## Ca₄Ru₇Sb₆ (Im3̄m)
DFT-r2SCAN results
formation energy: -0.4 eV per atom

## LaAcCrS₄ (I4mm)
r²SCAN+rVV10 results
absolute value of the spin polarization at EF: 0.0 %
energy of the lowest non-ferromagnetic order relative to the ferromagnetic state: -68.6 meV per magnetic atom

## Hf₂NH (P3m1)
DFT-PBEsol results
λ⟨ω²⟩: 468 meV²
electron-phonon-coupling-weighted log-average phonon energy: 25.3 meV

## Hg₃Ta₂O₂F₈ (C2/m)
r²SCAN+rVV10 with independent particles and HSE06's gap, at long wavelengths results
independent-particle birefringence Δn in the long-wavelength limit: 0.498
static refractive index in the independent-particle approximation: 1.92

## Ba₂AgPI₂ (P6₃/mmc)
r²SCAN+rVV10 results
ρ: 5.06 g/cm³
formation energy ΔEcp relative to the most competing phases: 98 meV atom⁻¹
cohesive energy of the solid: 3.74 eV per atom

## MoRuGe (F4̄3m)
DFT-HSE06 results
theoretical lowest direct bandgap: 0.80 eV

## MgGa2I8 (C2/m)
r²SCAN+rVV10 results
mean atomic volume: 39 Å³ per atom

## Sr₂Hg (P4/mmm)
DFT-r2SCAN results
formation energy: -0.4 eV per atom

## KI₅O₁₂ (C2)
DFT-r2SCAN results
ρ: 4.65 g/cm³
formation energy ΔEcp relative to the most competing phases: 18 meV atom⁻¹
cohesive energy of the solid: 2.72 eV per atom

## WAs₂ (C2/m)
r²SCAN+rVV10 results
ρ: 10.96 g/cm³
formation energy ΔEcp relative to the most competing phases: 4 meV atom⁻¹
cohesive energy of the solid: 4.93 eV per atom
electronic DOS g(EF): 0.34 per eV per atom

## Ba₂PtThO₆ (Fm3̄m)
DFT-HSE06 results
total magnetic moment per atom: 0.0 μB per atom

## Ga₂S₃ (C2)
r²SCAN+rVV10 results
static relative permittivity: 10
expt.: Ga2S3 (γ, F-43m): static permittivity 7.5 (298 K, infrared reflectivity)

## LiBe₂Zn₂P₃ (R3̄m)
DFT-r2SCAN results
mean atomic volume: 16 Å³ per atom

## elpasolite Cs2LiLaCl6 (Fm-3m), gap: HSE06
the Bethe-Salpeter equation (on r²SCAN's bands) results
BSE binding energy of the lowest singlet exciton: 1.782 eV
E(first bright exciton) − E(S1): 123 meV
E(first non-dark singlet) − E(S1): 123 meV
total oscillator strength per unit volume of the lowest-energy bright exciton: 0.58 per nm³
oscillator strength f of the lowest-energy bright exciton, maximized over light polarization: 0.6 per nm³
exciton singlet–triplet splitting: 7.5 meV

## AgMg2InS4 (Cm)
DFT-r2SCAN results
formation energy: -1.1 eV per atom

## PdSn₂ (Fm3̄m)
DFT-PBE results
theoretical band gap Eg: 0.0 eV
expt.: PdSn2 (phase not stated): band gap 0 eV (a metal, no gap)

## MgNH (P4/nmm)
DFT-r2SCAN results
electron effective mass: 0.31 m₀

## NaHfReH₆ (F4̄3m)
at 0 K, r²SCAN results
largest component of the clamped Pockels tensor: 13.08 pm/V
highest clamped EO figure of merit n³r: 269.7 pm/V
n³r^S/ε in the optimum orientation (ε ∥ applied field): 13.47 pm/V

## CuNbO₃ (C2/m)
r²SCAN+rVV10 results
total magnetic moment per atom: 0.0 μB per atom

## NaPH₂S₄ (Fdd2)
r²SCAN+rVV10 results
total magnetic moment per atom: 0.0 μB per atom

## Li₃TbTl₄ (Im3̄m)
DFT-r2SCAN results
ρ: 8.91 g/cm³
formation energy ΔEcp relative to the most competing phases: -2 meV atom⁻¹
electronic DOS g(EF): 0.39 per eV per atom

## SrLu₂Al₂O₇ (Ima2)
DFT-r2SCAN results
total magnetic moment per atom: 0.0 μB per atom

## AlNb(CN2)4 (P2/c)
r²SCAN+D4 results
ρ: 2.50 g/cm³
formation energy ΔEcp relative to the most competing phases: 132 meV atom⁻¹

## AsTeI (P3m1)
an independent-particle absorption spectrum (r²SCAN+rVV10, shifted to HSE06's gap) results
photovoltaic efficiency limit for an absorber thickness of 100 nm: 27.5 %
optical birefringence at 589 nm: 0.779
refractive index n (λ = 589 nm): 4.95
theoretical offset of the absorption edge above Eg: 0.12 eV